[PBEsol+D3(BJ)] dilithium metasilicate (space group Cmc2_1, #36), (110) facet, t_film = 9.3 Å: conduction band minimum below the vacuum level = 1.3 eV
[r²SCAN+rVV10] Zr3S4Se2 (space group P-3m1), Te substituting for Se, 1 in 14: substitution energy = 0.9 eV
[r2SCAN] AgCu2Sn4 (space group R-3m), (10-11) surface, 3.7 Å film: nearest-neighbor distance averaged over all atoms = 2.630 Å, slab thickness between the outermost nuclei = 2.031 Å, smallest interatomic separation = 2.600 Å
[PBEsol] FeCo4Ni3 (space group R3m, #160), (11-20) facet, t_film = 4.9 Å: density of states within about 0.2 eV of the Fermi energy = 1.226 states/eV per atom, spin polarisation near the Fermi level = -72.59 %, highest spin moment of any atom = 2.958 μ_B
[HSE06] cubic perovskite potassium trifluorocuprate(II), neutral interstitial H atom (H_i), 40 atoms/cell: density of states within about 0.4 eV of the Fermi energy = 0.249 states/eV per atom
[HSE06] Heusler MnCo2Si (space group Fm-3m, #225), Pd replacing Co (Pd_Co), 1/16 substitution (remark: doubtful: it includes the strain energy of another functional's geometry): substitution energy = -0.9 eV
[r2SCAN] Hg2PoTe (space group P4/mmm, #123): lattice constant a = 4.367 Å, unit-cell parameter c = 6.171 Å
[r2SCAN] CsRb3KNaAs2 (space group P3m1): mixing enthalpy with respect to P-6m2 Rb4KNaAs2 and P-6m2 Cs4KNaAs2 = 3.623 meV atom⁻¹
[HSEsol] Ti5Sn2 (space group C2/m, #12): density of states within about 0.4 eV of the Fermi energy = 0.688 states/eV per atom
[HSE06] Li6SnSi2F18 (space group P3, #143): cell volume per atom = 11 Å³ per atom
[LDA] SbSe2 (space group R-3m), sheet, 1 layer: cleavage energy E_cl = 0.3 J/m^2
[r2SCAN] Ba3Ag2Sn2, (001)-oriented film, thickness ≈ 8 Å, indices referred to the ordered cell, Si substituted for the outermost Sn: density of states within about 0.2 eV of the Fermi energy = 0.616 states/eV per atom